Formula  Symmetry  System  Method  Remark  Result
PuO2  I41/amd  -  PBEsol+U  -  net magnetic moment μ 1.3 Bohr magnetons per atom
Mg₂ScNbO₆  Fm3̄m  -  LAK  -  computed direct band gap 1.697 eV
PbZn₄S₃Se₂  Imm2  -  PBEsol  -  formation enthalpy -0.6 eV atom⁻¹
Rh₂Ga₂Sn  P3̄m1  -  r²SCAN  -  c33 259.9 GPa; c44 27.30 GPa; VRH Poisson's ratio 0.360; aggregate compressional wave velocity V_P 4.698 km/s; transverse acoustic velocity v_T in polycrystalline form 2.198 km/s; Debye temperature derived from elastic moduli 286.9 K
HfZrSnSe₆  R3̄  -  rev-vdW-DF2  -  formation enthalpy -1.0 eV atom⁻¹
ReSTe  F4̄3m  ε_biax = +3% in the (111) plane, all other strains zero  revM06  doubtful: the step to a band edge, which was taken from another method's bands, may not hold here  computed band gap 1.5 eV
Hg₂Ge₂PAs₃  Pc  -  mBEEF  doubtful: it includes the strain energy of another functional's geometry  formation enthalpy 0.0 eV atom⁻¹
NiAuSn₈  C222  -  PET-OMat-S (machine-learned potential)  -  atomic volume 25 Å^3/atom